Calculated properties

With r2SCAN meta-GGA, we obtain for triclinic Cu2S3SiTeZn (P1) (remark: doubtful: it includes the strain energy of another functional's geometry) a relative energy taking the Cm atomic ordering with 50% unlike-species pairs as zero of 8.727 meV per atom.
Calculations on triclinic In4S2SeTe (P1) (ordering with Cm symmetry, 30% of pairs unlike) with RPA@r²SCAN yield a relative energy taking the Cm atomic ordering with 50% unlike-species pairs as zero of 7.301 meV per atom.